{"compound": "NiSi2", "space_group": "Fm-3m", "system": "(110) surface, 7.6 Å film", "method": "GGA-PBE", "near-Fermi-level density of states (DOS, window half-width ≈ 0.2 eV) [states/eV per atom]": 0.267}
{"compound": "TiNbMo2", "space_group": "Imm2", "system": "(010) surface, 6.7 Å film", "method": "r²SCAN", "near-Fermi-level density of states (DOS, window half-width ≈ 0.2 eV) [states/eV per atom]": 1.236}
{"compound": "CaCuP", "space_group": "P63/mmc", "method": "GGA-PBEsol", "near-Fermi-level density of states (DOS, window half-width ≈ 0.2 eV) [states/eV per atom]": 0.161}
{"compound": "Hf3CN2", "space_group": "P6322", "system": "(10-10) slab, 9.4 Å film", "method": "r²SCAN", "near-Fermi-level density of states (DOS, window half-width ≈ 0.2 eV) [states/eV per atom]": 0.461}
{"compound": "L10 NiCu", "space_group": "P4/mmm", "method": "DFT-LDA", "remark": "doubtful", "near-Fermi-level density of states (DOS, window half-width ≈ 0.2 eV) [states/eV per atom]": 1.071}
{"compound": "WMoSi4", "space_group": "C2/m", "system": "(100) slab, 7.8 Å film", "method": "GGA-PBE", "near-Fermi-level density of states (DOS, window half-width ≈ 0.2 eV) [states/eV per atom]": 0.518}
{"compound": "NiSi (nickel monosilicide)", "system": "(001) film, about 8 Å thick, with Al for the outermost Si", "method": "GGA-PBE", "remark": "doubtful", "near-Fermi-level density of states (DOS, window half-width ≈ 0.2 eV) [states/eV per atom]": 0.357}
{"compound": "NiAs", "system": "(11-20) film, about 7 Å thick", "method": "GGA-PBEsol", "near-Fermi-level density of states (DOS, window half-width ≈ 0.2 eV) [states/eV per atom]": 0.604}
{"compound": "CuTe (copper monotelluride)", "space_group": "Fm-3m", "system": "(110) slab, 3.8 Å film", "method": "GGA-PBEsol", "near-Fermi-level density of states (DOS, window half-width ≈ 0.2 eV) [states/eV per atom]": 1.099}
{"compound": "WGeSi", "space_group": "I4mm", "method": "optB86b-vdW", "near-Fermi-level density of states (DOS, window half-width ≈ 0.2 eV) [states/eV per atom]": 0.149}
{"compound": "NbN", "system": "(11-20) film, about 9 Å thick, with Ta for the outermost Nb", "method": "GGA-PBE", "near-Fermi-level density of states (DOS, window half-width ≈ 0.2 eV) [states/eV per atom]": 0.533}
{"compound": "IrSnO4", "space_group": "Cmmm", "system": "(100) surface, 13.3 Å film", "method": "GGA-PBE", "near-Fermi-level density of states (DOS, window half-width ≈ 0.2 eV) [states/eV per atom]": 0.503, "near-E_F spin polarization [%]": -13.04, "highest spin moment of any atom [Bohr magnetons]": 0.410}
{"compound": "Ti2NbN3", "space_group": "Immm", "system": "(010) slab, 4.3 Å film", "method": "GGA-PBEsol", "near-Fermi-level density of states (DOS, window half-width ≈ 0.2 eV) [states/eV per atom]": 0.581}
{"compound": "Pd", "space_group": "Fm-3m", "system": "(001) surface, 11.7 Å film", "method": "r²SCAN", "near-Fermi-level density of states (DOS, window half-width ≈ 0.2 eV) [states/eV per atom]": 2.008}
{"compound": "NiAl2", "space_group": "P21/m", "system": "(010) slab, 4.2 Å film", "method": "optB88-vdW", "near-Fermi-level density of states (DOS, window half-width ≈ 0.2 eV) [states/eV per atom]": 0.536}
{"compound": "TiMoSi4", "space_group": "P2/c", "system": "(001) surface, 11.8 Å film", "method": "GGA-PBE", "near-Fermi-level density of states (DOS, window half-width ≈ 0.2 eV) [states/eV per atom]": 0.472}
{"compound": "InSbTe3", "space_group": "R3m", "method": "PBE+D3(BJ)", "remark": "doubtful", "near-Fermi-level density of states (DOS, window half-width ≈ 0.2 eV) [states/eV per atom]": 0.176}
{"compound": "WRuN", "space_group": "P4/nmm", "system": "(100) slab, 5.7 Å film", "method": "GGA-PBE", "remark": "doubtful: the cells may differ in a second way, such as a distortion that only some of them made, so their differences needn't come from the stated change", "near-Fermi-level density of states (DOS, window half-width ≈ 0.2 eV) [states/eV per atom]": 0.866}
{"compound": "ZrCu2Cd", "space_group": "Fm-3m", "system": "(110) slab, 9.1 Å film", "method": "PW91", "near-Fermi-level density of states (DOS, window half-width ≈ 0.2 eV) [states/eV per atom]": 0.586}
{"compound": "TiPdGe", "space_group": "P-62m", "system": "(10-10) slab, 9.5 Å film", "method": "GGA-PBEsol", "near-Fermi-level density of states (DOS, window half-width ≈ 0.2 eV) [states/eV per atom]": 0.896}
{"compound": "CuNiAl", "space_group": "I4mm", "system": "(100) slab, 4.4 Å film", "method": "GGA-PBEsol", "remark": "doubtful", "near-Fermi-level density of states (DOS, window half-width ≈ 0.2 eV) [states/eV per atom]": 0.574}
{"compound": "Cu", "system": "(111) film, about 10 Å thick, with Ni for the outermost Cu", "method": "revPBE", "near-Fermi-level density of states (DOS, window half-width ≈ 0.2 eV) [states/eV per atom]": 1.023, "near-E_F spin polarization [%]": -58.99, "highest spin moment of any atom [Bohr magnetons]": 0.500}
{"compound": "Fe (iron)", "system": "(111) film, about 12 Å thick, with Mn for the outermost Fe", "method": "GGA-PBEsol", "remark": "doubtful", "near-Fermi-level density of states (DOS, window half-width ≈ 0.2 eV) [states/eV per atom]": 1.368}
{"compound": "Co2NiSi6", "space_group": "I4/mmm", "system": "(100) slab, 7.5 Å film", "method": "WC", "near-Fermi-level density of states (DOS, window half-width ≈ 0.2 eV) [states/eV per atom]": 0.520}
{"compound": "Pt2GeSi", "space_group": "Pmn21", "system": "(100) slab, 7.3 Å film", "method": "rev-vdW-DF2", "near-Fermi-level density of states (DOS, window half-width ≈ 0.2 eV) [states/eV per atom]": 0.442}
{"compound": "L10 AuAg", "space_group": "P4/mmm", "system": "(101) surface, 9.6 Å film", "method": "PW91", "near-Fermi-level density of states (DOS, window half-width ≈ 0.2 eV) [states/eV per atom]": 0.302}
{"compound": "V2RuFe", "space_group": "P4/mmm", "system": "(110) surface, 8.3 Å film", "method": "GGA-PBEsol", "near-Fermi-level density of states (DOS, window half-width ≈ 0.2 eV) [states/eV per atom]": 1.106, "near-E_F spin polarization [%]": 21.92, "highest spin moment of any atom [Bohr magnetons]": 1.193}
{"compound": "AgCuAl", "space_group": "Imm2", "system": "(100) slab, 6.0 Å film", "method": "r²SCAN", "near-Fermi-level density of states (DOS, window half-width ≈ 0.2 eV) [states/eV per atom]": 0.303}
{"compound": "TiWRu2", "space_group": "P4/mmm", "system": "(110) slab, 6.3 Å film", "method": "DFT-LDA", "near-Fermi-level density of states (DOS, window half-width ≈ 0.2 eV) [states/eV per atom]": 0.743}
{"compound": "CoB (cobalt monoboride)", "space_group": "Pnma", "system": "(001) slab, 5.9 Å film", "method": "GGA-PBE", "near-Fermi-level density of states (DOS, window half-width ≈ 0.2 eV) [states/eV per atom]": 0.901}
{"compound": "CdSnP2", "space_group": "P3m1", "method": "WC", "near-Fermi-level density of states (DOS, window half-width ≈ 0.2 eV) [states/eV per atom]": 0.149}
{"compound": "Pt2S2SeTe", "space_group": "Cm", "method": "GGA-PBE", "near-Fermi-level density of states (DOS, window half-width ≈ 0.2 eV) [states/eV per atom]": 0.223}